DFT results

crystal  functional  remark  result
Zr0.8Dy0.2O1.9 on a GaN substrate  r2SCAN with hybrid band edges  a learned potential made the glass; 4f levels left out; this method missed its lab check  valence band discontinuity (barrier for holes from GaN into Zr0.8Dy0.2O1.9) 0.891 eV
amorphous Al0.5Ca0.5O0.76N0.33 on 4H-SiC  r2SCAN with hybrid band edges  a learned potential made the glass; this method missed its lab check  valence band discontinuity (barrier for holes from 4H-SiC into Al0.5Ca0.5O0.76N0.33) 1.047 eV
Ti0.9Be0.1O1.9 on a GaN substrate  r2SCAN with hybrid band edges  a learned potential made the glass; this method missed its lab check  valence band discontinuity (barrier for holes from GaN into Ti0.9Be0.1O1.9) 1.141 eV
rock-salt InTe(110) on top of rhombohedral GeTe(11-20)  r2SCAN+rVV10 with HSE06 band edges  this method failed a lab check: a barrier's change between two metals on one substrate  hole barrier height 0.15 eV
cubic MgPd(100) on top of trigonal SrMg2Bi2(10-11)  r2SCAN+rVV10 with HSE06 band edges  this method failed a lab check: a barrier's change between two metals on one substrate  hole barrier height -0.04 eV
tetragonal WSi2(001) on top of rhombohedral GeTe(11-20)  r2SCAN+rVV10 with HSE06 band edges  this method failed a lab check: a barrier's change between two metals on one substrate  hole barrier height 0.04 eV
tetragonal NbAs(001) on top of cubic RuGe(100)  r2SCAN+rVV10 with HSE06 band edges  this method failed a lab check: a barrier's change between two metals on one substrate  hole barrier height 0.19 eV
Pd2Si on InAlP2(110)  r2SCAN with HSE06 band edges  this method failed a lab check: a barrier's change between two contacts on one III–V crystal; this method failed a lab check: a barrier's change between two nitrides or other such compounds on Si or Ge  hole barrier height 0.97 eV